At the r2SCAN+rVV10 level, the band of the Si-Cl stretch of Cl bonded to Si (mixed with the skeletal bend at Si bonded to two C, Cl and O; one mode per cell) at the reacting site after the step O-H* + SiMe3Cl → O-SiMe2Cl* + CH4 on SiO$_2$(101) (α-cristobalite, 4.9 single silanols/nm²) (simulation cell of 1.6 nm²) (remark: the product may have lower forms) shows a mean internuclear distance r of the bonds taking part in the stretch of 2.107 Å, a bond-parallel Cartesian force constant k$_∥$ between the two bonded atoms of 10.1 eV/Å² and a fraction of the band's vibrational character from the assigned motion of 63 %.

At the r2SCAN+rVV10 level, the band of the Ge-Si stretch of SiH3 bonded to Ge (one mode per cell) at the reacting site after the step SiH3CH3(g) → SiH3* + CH3* (at the two atoms of one dimer (bare Ge and bare Ge)) on otherwise H-covered Si(001)-2×1 (2.4 nm² cell) (remark: the product may have lower forms) shows a mean internuclear distance r of the bonds taking part in the stretch of 2.370 Å and a bond-parallel Cartesian force constant k$_∥$ between the two bonded atoms of 8.6 eV/Å².